Lu2WO6 in #19 by hybrid DFT (HSE06) -> calculated bandgap 4.99 eV
Cs2Li2TiO4 in #2 by hybrid DFT (HSE06) -> calculated bandgap 5.58 eV
Ag3Mo3O9(AsO4) in #166 by hybrid DFT (HSE06) -> calculated bandgap 3.71 eV
NaGeTaO5 in #15 by hybrid DFT (HSE06) -> calculated bandgap 5.13 eV